First-principles data

detailed balance with unit sticking on optB88-vdW//rev-vdW-DF2 predicts that (CH3)2NNH2_ads on molybdenum (110) (remark: the same calculation in rev-vdW-DF2 missed its lab check on binding energies) has a log10 k_des(200 °C) in s⁻¹ of -0.4, a log10 k_des(300 °C) in s⁻¹ of 2.7 and a log10 k_des(400 °C) in s⁻¹ of 4.9.

ωB97M-V without VV10//ωB97X-D3(BJ) predicts that gaseous WCl5(OH2) (name: aquapentachlorotungsten) (remark: not checked against measurements) has a mean static electronic polarizability volume α′ of 19.3 Å3.

a collision-limit estimate on r2SCAN-D4//PBE0-D3(BJ) predicts that the gas-phase reaction Ru(tBu-amd)2(CO)2 → Ru(tBu-amd)2(CO) + CO (tBu-amd: N,N'-di-tert-butylacetamidinato) (remark: not checked against measurements) has a log10(k∞,max/s⁻¹) at 200 °C of -3.0, a log10(k∞,max/s⁻¹) at 300 °C of 0.8 and a log10(k∞,max/s⁻¹) at 400 °C of 3.5.

DD-RSH-CAM predicts that a La atom occupying a Sn lattice site in tetragonal rutile SnO2 (remark: a lower state may be missing; a further charge may be stable; this method missed its lab check) has a minimum stable charge state of -1 e.

r2SCAN+rVV10 predicts that the etch step (*O)SiF3 + HF(g) + HF(g) → *OH + HF(g) + SiF4(g) (HF breaking the last Si-O back bond, with a second HF as the proton's relay; once the site has reacted with 1 HF) on fluorine-terminated (0001) surface of α-quartz SiO2 (9.7 F atoms per nm²) (1.44 nm² supercell) has a zero-point energy correction to the reaction energy from separated reactants to separated products of 0.07 eV.

DD-PBE0 gives nitrogen substituting for oxygen in amorphous indium gallium zinc oxide (In:Ga:Zn = 10:1:1) (where the host O had bonds of 1.97, 2.13, 2.15 and 2.21 Å to Zn, In, Ga and In, respectively) (remark: a learned potential made the glass; not checked against measurements, and a related check on crystals missed; a single hole may be bound too weakly; one site in one model) a (+1/0) defect level below the bottom of the conduction band of 0.71 eV, a (0/-1) defect level below the bottom of the conduction band of 0.40 eV, a (+1/0) defect level above the top of the valence band of 2.08 eV and a (0/-1) defect level above the top of the valence band of 2.39 eV.

r2SCAN+rVV10 gives the band of the O-H stretch of OH bonded to two Al (the higher in wavenumber of 2 such; 3 modes per cell) at the reacting site before the step O-H* + HfI4 → O-HfI3* + HI on hydroxylated α-Al2O3(0001) (15.3 bridging OH/nm²) (1.4 nm² supercell) an average interatomic distance in the bonds that stretch of 0.957 Å and a bond-parallel Cartesian force constant k∥ between the two bonded atoms of 51.1 eV/Å².

DFT (r2SCAN) predicts that an O atom (bonded to 1 Ga and 2 Zn; 2.90 Å from the defect) at interstitial H (charge +1; as a hydroxyl; nearest metals Zn at 2.4 Å, In at 2.7 Å, Zn at 2.9 Å, Ga at 3.0 Å and Zn at 3.0 Å) in amorphous InGaZnO4 (cooled at 3 K/ps) (remark: such values missed their lab check; a learned potential made the glass; includes a lasting rearrangement of the glass) has a ¹⁷O C_Q of 3.48 MHz and an EFG asymmetry parameter η of 0.26.

HSE06 on r2SCAN geometries gives an O atom (of a hydroxyl; neighbours In at 2.17 Å (which has 5 O), In at 2.32 Å (6 O), In at 2.37 Å (6 O); H at 0.978 Å; 0.98 Å from the defect) at interstitial H (charge -1; as a hydroxyl; nearest metals In at 2.6 Å, In at 2.7 Å, In at 2.8 Å, In at 2.9 Å and In at 3.1 Å) in indium gallium oxide (amorphous, 3 In per 1 Ga) (remark: such values missed their lab check; a learned potential made the glass; it may ionize in a larger cell; metals trap two of the electrons, and in HSE06 such forms are almost never as stable as charge +1) a ¹⁷O C_Q of -4.85 MHz and an EFG asymmetry parameter η of 0.32.

PBE0-D3(BJ)//ωB97X-D3(BJ) predicts that gaseous Ir(SiH3)(CO)2 (name: dicarbonyl(silyl)iridium) (remark: not checked against measurements) has a VIE of 8.49 eV, an adiabatic IP of 8.02 eV, an EA (vertical) of 1.65 eV, an adiabatic electron affinity of 1.95 eV and a VDE of the anion of 2.14 eV.

rev-vdW-DF2//r2SCAN+rVV10 predicts that the reaction N-H* + Ge2H6 → N-GeH3* + GeH4 on a-Si3N4 with 4.3 NH2/nm² and 4.3 NH/nm² (1.16 nm² surface unit cell) (remark: r2SCAN+rVV10 missed its lab check on barriers; its edge-sharing tetrahedra may be unusually reactive; one patch of a glass that a learned potential made; the slab has a lower form) has an activation barrier from the adsorbed state of 1.38 eV and an energy of the transition state with respect to the separated reactants of 0.96 eV.

r2SCAN+rVV10 predicts that the reaction CH3* + H* → CH4(g) (recombinative desorption) at the two atoms of one dimer (Si-CH3 and Ge-H) on otherwise H-saturated Si(001)(2×1) (surface cell area 2.36 nm²) (remark: this method missed its lab check on barriers; a higher saddle may lie on the way; other bonds change too; the surface rearranged as it relaxed) has an activation barrier of 2.56 eV and an activation energy of the reverse reaction starting from the adsorbed products of 1.10 eV.